DD-r²SCANH+SOC gives half-Heusler CoNbGe a theoretical band-gap energy of 1.53 eV.
PBEsol predicts that Mg3CdSe2Te2 [R3m] has an elastic Debye temperature θ_D of 193.7 K.
PBEsol gives β-PtI₂ a formation enthalpy of -0.35 eV per atom. Experimentally, PtI2 (phase not stated) has a formation enthalpy of -16.7 kJ/mol (298 K).
r2SCAN predicts that PdAlSb [F-43m] has a DOS near E_F (about ±0.2 eV) of 0.255 states/eV per atom and an avg. Fermi velocity v_F of 8.744 10⁵ m/s.
HSE06 predicts that PbSn4SeTe4 [I4mm] (+2% biaxial strain in the (100) plane) has a theoretical direct band gap of 0.557 eV.
r2SCAN gives rhombohedral Pb₃Ge₂S₂Se₃ [R3m] an average electron effective mass of 0.22 m_e.
HSE06 gives trigonal Pt₂Ir [P3̄m1] (remark: without LO-TO splitting) a highest phonon wavenumber at q = 0 (without LO–TO splitting) of 171 cm^-1.
PBEsol predicts that cubic Ir₄YSr [F4̄3m] (constrained to the CaYIr₄ lattice) (remark: doubtful) has a λ_ep of 1.528 and an electron MFP at room temperature of 1.489 nm.
LDA gives tetragonal Ga₂CuCo [I4̄m2] a mean atomic volume of 11.9 A^3/atom.
r2SCAN predicts that trigonal ZnHgBeS₃ [P3m1] has a theoretical direct band gap of 1.321 eV.
r²SCAN+D3(BJ)-ATM gives monoclinic ordered Al₀.₂₅Ga₀.₇₅O [C2] a relative permittivity ε_r (electronic contribution, averaged over directions) of 4.255 and a zero-frequency electronic refractive index (directional average) of 2.063.
mTASK predicts that tetragonal Mn₂As [P4/nmm] (+2% axial strain in the [100] direction) has a magnetization M of 2.83 μB/atom.
rVV10 predicts that VSnS3Te [P3m1] (remark: doubtful: it relaxed to a cell whose proportions differ from the given one's by over 8%) has a DOS near E_F (about ±0.2 eV) of 0.742 states/eV per atom, a DOS spin polarization near E_F of 51.15 % and a max. atomic spin moment m_s of 1.233 Bohr magnetons.
r²SCAN0+SOC predicts that ZnHg3S4 [I-42m] has a mean atomic volume of 23.7 A^3/atom.
PBEsol gives LaTlO3 [P63/mmc] (remark: doubtful) a hole effective mass m_h* harmonically averaged over directions of 3.443 m_e.
vdW-DF-cx gives trigonal H₂Hg₂O₃ [P3̄m1] a formation enthalpy of -0.71 eV per atom.
PET-OMat-S (machine-learned potential) predicts that Au6InSn [Fm-3m] has a lowest zone-center optical phonon frequency (negative if imaginary) of 23.89 cm^-1.
BLYP predicts that tetragonal CuNi [I4₁/amd] has a DOS near E_F (about ±0.2 eV) of 1.512 states/eV per atom and an avg. Fermi velocity v_F of 1.579 10⁵ m/s.
HSE06 gives Hf2CuAl [Pmmm] a theoretical band-gap energy of 0.00 eV.
r2SCAN predicts that FeRu3Al4 [P4/mmm] has a mean atomic volume of 13.2 A^3/atom.
r²SCAN+SOC gives trigonal Zr₄Si₂CN [P3̄m1] a formation enthalpy of -1.06 eV per atom.
BEEF-vdW gives cubic SnCoFe₂ [F4̄3m] an elastic Debye temperature θ_D of 362.0 K.
r2SCAN gives rhombohedral CuCNTe [R3m] a theoretical direct band gap of 1.779 eV.
PET-OMAD-S+D3(BJ) (machine-learned potential) gives NiAs-type BaO ((101̄0)-plane biaxial strain: +1%) an E(ε) − E(0) of 1.540 meV per atom and an average of the two in-plane principal stresses (tension taken as positive) of 1.260 GPa.